Calculations on Co2Fe2PdPtNi2 (P2/m) with BEEF-vdW (remark: doubtful: it includes the strain energy of another functional's geometry) yield a mixing enthalpy with respect to P2/m CoFePdNi and P2/m CoFePtNi of -0.929 meV atom⁻¹.